Calculated properties

formula & symmetry & case & functional & remark & result \\
\hline
monoclinic HgC₄N₂H₄Br₂ & C2/m, monoclinic & neutral carbon-on-nitrogen antisite defect (CN), 26-atom cell, from the pure elements & SevenNet-l3i5+D3(BJ) (machine-learned potential) & - & E_f 1.28 eV \\
Hf2Al2Si2C5 & R3m & neutral Al-on-Hf antisite (6-fold site), 44-atom cell, from the pure elements & GGA-PBEsol & - & E_f 2.94 eV \\
orthorhombic ordered Zr₀.₅Ti₀.₅Ge₀.₅Si₁.₅ & C222₁, orthorhombic & neutral vacant zirconium site (VZr), 36-atom cell & r²SCAN & - & max. displacement of host atoms 0.290 Å \\
(0 1 0)-oriented orthorhombic Ag₃BrI₂ surface & Imm2, orthorhombic & 20.2 Å film & MVS & - & ionization potential 6.40 eV \\
tetragonal intermetallic V₂MoPd & P4/nmm, tetragonal & - & r²SCAN & doubtful: the average over energy may be far from the value at the Fermi level itself, and can even change the other way & mean density of states in a window of roughly ±0.4 eV centred on EF 0.798 states/eV per atom \\
monoclinic zirconium triselenide (ZrSe₃) & P2₁/m, monoclinic & cobalt at the selenium position (CoSe) (site 2 of 3), 1 in 24 & r²SCAN+rVV10 & doubtful: the moment doesn't fit the electron count, so bands are partly filled on this k-mesh & total spin moment ms of the cell 2 μB; maximum local spin moment 1.863 μB \\
NaGeP & P3m1 & neutral Ge vacancy, 72-atom cell, from the pure elements & GGA-PBEsol & - & E_f 2.51 eV \\
Sr2Pt4Ga3Bi & C222 & Li substituting for Ga (4-fold site), 1 in 9 & HSE & doubtful: it relaxed to a cell whose proportions differ from the given one's by over 8% & mean density of states in a window of roughly ±0.4 eV centred on EF 0.324 states/eV per atom \\
tetragonal MgAg₂SiS₄ & I4̄2m, tetragonal & - & PET-MAD-S 1.6+D3(BJ) (machine-learned potential) & - & volume 21.3 A^3/atom \\
BaPt4In6 & I-42m & (001) surface, 5.0 Å film & HSE12 & - & computed electronic band gap 0.00 eV \\
orthorhombic scandium indium nitride Sc₅InN₆ & Pmmm, orthorhombic & carbon at the nitrogen position (CN) (site 2 of 4), 1 in 12 & AM05 & - & computed gap between the highest occupied and lowest unoccupied levels 0.000 eV \\
scrutinyite (lead dioxide) & - & sulfur at the oxygen position (SO), 1 in 16 & SevenNet-0+D3(BJ) (machine-learned potential) & - & ΔE_sub 2.00 eV \\